DFT results

## HfSiS₄ in I4₁/amd
LDA results
directionally averaged hole effective mass (harmonic mean): 0.953 m0

## ZnSiN₂ in R-3m, uniaxial strain ε = +1.6% along [0001]
PBEsol+D3(BJ) results
directionally averaged hole effective mass (harmonic mean): 0.647 m0

## NaLi2Ag3C6 in R32
MGGAC results
directionally averaged hole effective mass (harmonic mean): 1.356 m0

## KAlSnO₄ in I-4
PBEsol+D3(BJ) results
remark: doubtful
directionally averaged hole effective mass (harmonic mean): 3.855 m0

## NaKTl₂Br₄ in Cmmm
PBEsol results
remark: doubtful
directionally averaged hole effective mass (harmonic mean): 0.316 m0

## KTlO in R-3m
r²SCAN+D3(BJ) results
directionally averaged hole effective mass (harmonic mean): 2.716 m0

## TeAsBr in P3m1
LDA results
directionally averaged hole effective mass (harmonic mean): 0.493 m0
isotropic shear modulus μ (Hill approximation): 21.01 GPa
Young's modulus (Voigt–Reuss–Hill average): 52.50 GPa
second-order elastic constant C11: 83.67 GPa
second-order elastic constant C12: 21.67 GPa

## BaPbTe2 in R-3m
GLLB-SC results
directionally averaged hole effective mass (harmonic mean): 0.488 m0

## NaLuAs2O6 in R3
GAM results
directionally averaged hole effective mass (harmonic mean): 1.515 m0

## K2ZrCl2I4 in C2/m
HLE16 results
remark: doubtful
directionally averaged hole effective mass (harmonic mean): 1.544 m0

## GaAl₄As₅ in I-4m2
HLE16 results
directionally averaged hole effective mass (harmonic mean): 0.257 m0

## In₅NP₄ in I-4
r2SCAN results
directionally averaged hole effective mass (harmonic mean): 0.134 m0